compound, symmetry, theory, result, observed
BaMo6O10, Pnma, r²SCAN+U, density ρ 6.72 g cm⁻³; decomposition energy (negative if stable) 171 meV per atom, -
Ta2Si, Fddd, r²SCAN, density ρ 13.50 g cm⁻³; decomposition energy (negative if stable) 6 meV per atom; cohesive energy 7.42 eV/atom; total DOS at the Fermi energy 0.53 per eV per atom, "Ta2Si (tetragonal, I4/mcm): density = 13.54 g/cm³ (theoretical density)"